Within r2SCAN+rVV10, a surface Al atom (bonded to 8 Al, and to N of the adsorbate; level with the adsorbate-free surface's top heavy atom; one of 2 alike) beside the adsorbed product of the step N2H4 → NHNH2* + H* (N2H4 dissociates at a bond to H) on clean Al(111) surface (coverage 0.91 per nm²) (remark: the product may have lower forms) is found to have a d_min(Al–Al) of 2.73 Å, a longest Al–Al bond of 2.91 Å and a bond length between surface Al and adsorbate N of 2.03 Å.